DFT results

crystal; system; theory; remark; result
Ge (Fd-3m) with Al on 3.12% of the Ge sites (1.4×10²¹ cm⁻³); periodic array of neutral dopants, at the undoped r2SCAN lattice, site symmetry -43m; DFT-r2SCAN; not checked against measurements; "mean nearest-neighbour distance of aluminum 2.457 Å; Al offset from the regular lattice position 0.00 Å; average first-shell distance around the replaced atom in the undoped lattice 2.458 Å"
aluminum-doped 3C-SiC (F-43m) with [Al_Si] = 7.6×10²⁰ cm⁻³ (1.56% of that sublattice); periodic array of neutral dopants, at the undoped r2SCAN lattice, site symmetry -43m; DFT-r2SCAN; not checked against measurements; "mean nearest-neighbour distance of aluminum 1.974 Å; Al offset from the regular lattice position 0.00 Å; average first-shell distance around the replaced atom in the undoped lattice 1.887 Å"
β-Ga2O3 (space group C2/m) doped with 1.6×10²¹ cm⁻³ Al (4.17% substitution on the Ga sublattice); periodic array of neutral dopants, site beside 6 O, at the undoped r2SCAN lattice, site symmetry m; DFT-r2SCAN; "not checked against measurements; another form is close in energy, and other methods may prefer it"; "mean nearest-neighbour distance of aluminum 1.935 Å; min. NN distance of Al 1.882 Å; max. Al NN distance 2.002 Å; Al offset from the regular lattice position 0.03 Å; average first-shell distance around the replaced atom in the undoped lattice 1.998 Å; average linear lattice expansion if the cell were free to relax -0.191 %"
c-Si (Fd-3m) containing 1.5×10²¹ Al atoms per cm³ on lattice sites (3.12 at.%); periodic array of neutral dopants, at the undoped r2SCAN lattice, site symmetry -43m; DFT-r2SCAN; not checked against measurements; "mean nearest-neighbour distance of aluminum 2.422 Å; Al offset from the regular lattice position 0.00 Å; average first-shell distance around the replaced atom in the undoped lattice 2.357 Å"